First-principles data

an extra Co atom in amorphous ZrO2, Fermi level at mid-gap by PBEsol on r²SCAN geometries (remark: not checked against measurements; a learned potential made the glass) → thermodynamically stable charge state 2 e
(101) surface of α-cristobalite SiO2 with a single-silanol density of 4.9 nm⁻², C atom (in C4H10InO3; bonded to 3 H and C; one of 2 alike) of the adsorbed product of the step O-InEt2* + O3 → O-InEt(OOOEt)* (earlier: InEt3 binds at O-H and loses Et as C2H6), θ = 0.61 nm⁻² by PBEsol ΔSCF on r²SCAN+rVV10 geometries (remark: not checked against measurements; the product may have lower forms) → core-level C 1s binding-energy shift (relative to C bonded to 3 H and C in gaseous InEt3) 0.02 eV
one Co adatom on the Ti(0001) surface biaxially compressed by 3% by transition-state theory on r²SCAN+rVV10 with PBEsol's prefactor (remark: not checked against measurements; probably depends on the cell's size; functionals disagree on its spin; the clean slab's structure differs between functionals; only a scale, as the barrier is under 3 kT) → hopping rate per path in the easiest direction at 250 °C 3e+11 s⁻¹, hopping rate per path in the easiest direction at 400 °C 4.9e+11 s⁻¹
third transition state in the aqueous cleavage of the Si-O bond of SiF3-OAl(OH)3⁻ (a cluster model of a silicate of Al) by OH⁻, 3 further explicit waters, etchant at 1 mol/L, associative path; at this point: 2 H transfers by ωB97M-V/SMD//B3LYP-D4 (remark: continuum solvation is poor at so high a charge) → Wiberg bond index of the Si–O bond to the leaving group 0.50, IAO charge on the central Si atom 2.00 e, q_IAO(leaving O) -0.91 e
HCHO on Ir(100) by r²SCAN+rVV10//rev-vdW-DF2 (remark: the same calculation in rev-vdW-DF2 missed its lab check) → adsorption energy E_ads (negative = bound) -1.83 eV, formation energy relative to CH4(g), H2O(g) and H2(g) 0.78 eV
cleavage of the Si–O bond by H3PO4 in water for the Si(OH)3-OSiH3 cluster model of SiO2, no additional explicit H2O molecules, 1 mol/L etchant, associative route by PBE0-D3(BJ)/SMD//B3LYP-D4 (remark: this method missed its lab check) → Gibbs free energy of association of the separated reactants into the reactant complex at 25 °C 9.2 kJ/mol, relative Gibbs energy of TS1 (Si-O bond forming and H transfer, 25 °C, separated reactants taken as zero) 74.7 kJ/mol, Gibbs free energy of the intermediate (adduct) relative to the separated reactants at 25 °C 60.5 kJ/mol, relative free energy of the product complex (PC) at 25 °C, with the sum of the isolated reactants set to zero 19.3 kJ/mol
wurtzite AlN (P63mc), Ca on Al's site next to Ti on Al's site, charge +1, spin 1/2, about C1 symmetry, nucleus: Ca with 5 N at 2.16 to 2.84 Å, part of the defect, 2.21 Å from the atom with the most spin by r²SCAN on HSE06 geometries → ⁴³Ca quadrupolar coupling constant CQ 3.03 MHz, net spin within the atom's Voronoi cell 0.047 electrons
otherwise bare Y2O3(111) slab in the bixbyite structure carrying 6.2 adsorbed HBr per nm², surface area of 1.94 nm² per cell by r²SCAN+rVV10 (remark: a rebuilt layer, which a real surface needn't reach; from a provisional projection) → mean Br-Y ICOHP for added Br bonded to 3 Y -2.15 eV, ICOBI-derived mean bond order of Br–Y bonds formed by added Br having 3 Y in the first coordination shell 0.34
bare Ni(111), ordered monolayer of the phosphonic acid C12H24F3O3P (R-PO(OH)2 → RPO3H* + ½ H2, R = 12,12,12-trifluorododecyl), 3.85 molecules per nm², 1 per cell by optB88-vdW on rev-vdW-DF2 geometries (remark: not checked against measurements; noisy by about 0.05 eV) → work function of the surface without the monolayer 5.39 eV
amorphous InGaZnO_x (In/Ga/Zn molar ratio 2/1/3), O atom (bonded to 3 In and 1 Zn; 3.86 Å from the defect) at interstitial H (charge -1; as H on metal; nearest metals Zn at 1.9 Å, In at 1.9 Å, Zn at 2.1 Å, Zn at 2.2 Å and In at 3.4 Å) by HSE06 on r²SCAN geometries (remark: such values missed their lab check; a learned potential made the glass; usually not the lowest form at this charge; includes a lasting rearrangement of the glass) → nuclear quadrupole coupling constant C_Q of ¹⁷O 2.85 MHz
bimolecular gas-phase exchange W(CH3)6 + Si2H6 → WH(CH3)5 + CH3SiH2SiH3 by ωB97M-V//ωB97X-D3(BJ) (remark: not checked against measurements) → enthalpy of the singlet transition state relative to the separated reactants at 298 K 56.7 kJ/mol
beta-trisilicon tetranitride, Si-on-N antisite next to a H interstitial defect (Si_N–H_i), nitrogen site having 3 silicon neighbours, mean distance 1.73 Å, excess of spin-up over spin-down worth 0 μB at charge +2 and 1 μB at charge +1, charge +1 relaxed to a metastable form by r²SCAN (remark: one charge is never the lowest (negative U); the pair isn't bound at some charges; such values missed their lab check) → reorganization energy in charge state +2, from the optimized geometry of charge state +1 1.45 eV, Huang–Rhys factor S for relaxation in charge state +2 from the geometry of charge state +1 21, effective vibrational energy ħΩ of the charge +2 state along the +2/+1 configuration coordinate 65 meV, reorganization energy in charge state +1, from the optimized geometry of charge state +2 1.05 eV, Huang–Rhys factor S for relaxation in charge state +1 from the geometry of charge state +2 24, effective vibrational energy ħΩ of the charge +1 state along the +2/+1 configuration coordinate 38 meV